Crystal; System; Functional; Length of the new Si-N bond in the product [Å]
β-Si3N4(0001) with 6.0 NH2 and 6.0 NH per nm²; reaction N-H* + SiHMe3 → N-SiMe3* + H2 (first ligand exchange), 1.50 nm² cell; r2SCAN+rVV10; 1.72